Compound	Space group	Functional	Density of states within about 0.4 eV of the Fermi level [states/eV per atom]
SrIrCd4	Pmma	optB88-vdW	0.439